Re substituting for Mo in Mo2C in P-31m (1 in 18) was studied in HSE06, where its density of states within about 0.4 eV of the Fermi energy equals 0.508 states/eV per atom.